AlTiHf₂B₄ in No. 194 by DFT (r2SCAN) → net magnetic moment 0.00 μB/atom
Ba₂AgO₅P in No. 57 by DFT (r2SCAN) → net magnetic moment 0.00 μB/atom
Cu3AsS4 in Pmn21 by DFT (r2SCAN) → net magnetic moment 0.00 μB/atom
Sn₃Nb in No. 136 by DFT (PBEsol) → net magnetic moment 0.00 μB/atom
Sb₂O₅ (antimony(V) oxide) in No. 15 by hybrid DFT (HSE06) → net magnetic moment 0.00 μB/atom
Zn₃BaS₄ in No. 152 by r2SCAN+rVV10 → net magnetic moment 0.00 μB/atom
Sc₂Cu₂O₅ in No. 33 by r2SCAN+U → net magnetic moment 0.00 μB/atom
Co₂₇Mn₂₆Y in No. 221 by DFT (r2SCAN) → net magnetic moment 1.99 μB/atom
Y2Te3 in Fddd by DFT (r2SCAN) → net magnetic moment 0.00 μB/atom
GaCu₄ in No. 87 by DFT (r2SCAN) → net magnetic moment 0.00 μB/atom
Zn₂PCl in No. 33 by hybrid DFT (HSE06) → net magnetic moment 0.00 μB/atom
ZrSrBaO₄ in No. 113 by DFT (r2SCAN) → net magnetic moment 0.00 μB/atom